## Gd3InO6 (R-3)
r²SCAN results
largest spin magnetic moment in an atom-centered sphere: 6.84 μB

## Ag2CoF4 (Pbca)
r²SCAN+U results
largest spin magnetic moment in an atom-centered sphere: 2.63 μB
average spin splitting in the highest 1 eV of occupied states: 0.005 eV
avg. spin splitting (CBM to CBM + 1 eV): 0.005 eV
altermagnetic stabilisation energy, min E_other − min EAM: 0.0 meV per magnetic atom

## PtCrTaO6 (P42nm)
r²SCAN+U results
largest spin magnetic moment in an atom-centered sphere: 2.40 μB
altermagnetic stabilisation energy, min E_other − min EAM: -2.8 meV per magnetic atom

## TaFeZn (R-3m, no. 166)
r²SCAN results
largest spin magnetic moment in an atom-centered sphere: 2.28 μB
altermagnetic stabilisation energy, min E_other − min EAM: -252 meV per magnetic atom

## CaCu3O4 (Cmmm, no. 65)
r²SCAN+U results
largest spin magnetic moment in an atom-centered sphere: 0.63 μB

## Fr2NaMoBr6 (Fm-3m)
r²SCAN+U+rVV10 results
largest spin magnetic moment in an atom-centered sphere: 2.31 μB

## NbV2Pt8 (C2/m, no. 12)
r²SCAN results
largest spin magnetic moment in an atom-centered sphere: 1.20 μB

## BaRuF6 (R-3m, no. 166)
r²SCAN results
largest spin magnetic moment in an atom-centered sphere: 1.18 μB

## BaLaMn2O5 (P4/mmm, no. 123)
r²SCAN+U results
largest spin magnetic moment in an atom-centered sphere: 3.68 μB

## MgCoNiAl (F-43m, no. 216)
r²SCAN results
largest spin magnetic moment in an atom-centered sphere: 1.18 μB

## Ta6MnAl6 (R-3m)
r²SCAN results
largest spin magnetic moment in an atom-centered sphere: 3.00 μB

## CaCuNiF6 (P4_2nm, no. 102)
r²SCAN+U results
largest spin magnetic moment in an atom-centered sphere: 1.74 μB
average spin splitting in the highest 1 eV of occupied states: 0.035 eV
avg. spin splitting (CBM to CBM + 1 eV): 0.053 eV
altermagnetic stabilisation energy, min E_other − min EAM: 0.3 meV per magnetic atom

## Ra2ScNpO6 (Fm-3m, no. 225)
r²SCAN+U results
largest spin magnetic moment in an atom-centered sphere: 1.84 μB

## MnPd3Zn2 (Cmmm, no. 65)
r²SCAN results
largest spin magnetic moment in an atom-centered sphere: 4.12 μB

## YMnCoGe2 (I-4m2, no. 119)
r²SCAN results
largest spin magnetic moment in an atom-centered sphere: 3.34 μB

## MgGaCrO4 (P4_122, no. 91)
r²SCAN+U results
largest spin magnetic moment in an atom-centered sphere: 2.45 μB
altermagnetic stabilisation energy, min E_other − min EAM: -0.4 meV per magnetic atom